HSE predicts that Hf4NbMoC6 (Amm2) has a formation energy of -0.6 eV per atom.
HISS predicts that an oxygen atom occupying a sulfur lattice site in a sheet of Mo2 S1 Se2 Te1 (1 out of 6) (remark: doubtful) has a conduction band minimum below the vacuum level of 4.1 eV.
HSE predicts that Cs2 Li1 Sb1 (010) (No. 63) (13.1 Å thick film) has a calculated minimum vertical band gap of 0.434 eV.
HSE gives an arsenic atom occupying a selenium lattice site in Ag1 La1 Se1 Sr1 Te2 (No. 63) (1 out of 6) a calculated largest gap near E_F of 1.408 eV and a calculated occupied-unoccupied gap of 0.000 eV.
HSE gives an iridium atom occupying a platinum lattice site in P1 Pd3 Pt1 (No. 12) (1 out of 6) an average DOS within approximately ±0.4 eV of the Fermi level of 0.348 states/eV per atom.
HSE gives Be1 Cd3 Se1 Te3 (No. 160) a cell volume per atom of 30 Å³/atom.
AM05 gives Zr5Rh4Cu (P4/mmm) a calculated energy band gap of 0.0 eV.
HSE predicts that a neutral calcium antisite on the germanium site (3-fold site) in Ca1 Ge1 Zn1 (No. 157) (27-atom simulation cell) has an average DOS within approximately ±0.4 eV of the Fermi level of 0.206 states/eV per atom.